Calculated properties

A neutral missing Mg atom (V_Mg) (site 1 of 2) in Mg6LuSc in P-6m2 (supercell of 24 atoms) was studied in revPBE, where its density of states within about 0.4 eV of the Fermi level equals 0.796 states/eV per atom.
IrPdSi2 in Pmn2_1 was studied in r²SCAN, where its density of states within about 0.4 eV of the Fermi level equals 0.170 states/eV per atom.
Within PBEsol+SOC, SrCuSb in P63/mmc is found to have a density of states within about 0.4 eV of the Fermi level of 0.256 states/eV per atom.
Within PBEsol, a Sb atom occupying a Pb lattice site (Sb_Pb) (site 5 of 5) in Pt2Pb7Sn in Cm (with 7.14% antimony) is found to have a density of states within about 0.4 eV of the Fermi level of 0.483 states/eV per atom.